Compound & System & Method & Result \\
\hline
the transition state of the gas-phase ligand exchange Mo((CH3)3CN)2(N(CH3)2)2 + SiH2Cl2 → MoH((CH3)3CN)2(N(CH3)2) + SiHCl2N(CH3)2 & singlet path & ωB97X-D3(BJ) & Mo-N distance (breaking bond) 2.20 Å; Mo-N Mayer bond order (breaking bond) 0.44; Si-H distance (breaking bond) 1.59 Å; Si-H Mayer bond order (breaking bond) 0.59; Mo-H distance (forming bond) 1.91 Å; Mo-H Mayer bond order (forming bond) 0.31 \\
third transition state in the aqueous cleavage of the Mo-N bond of MoO2(OH)-NHMoO2OH (a cluster model of the oxidised surface of a nitride of Mo) by H2O2 (keeping its O-O bond) & 3 further explicit waters, etchant at 1 mol/L, a path on which the metal first binds the new group; at this point: Mo-N breaks & B3LYP-D4/C-PCM & Mo-N distance (bond to the leaving group) 3.177 Å; magnitude of the imaginary frequency 71 cm-1 \\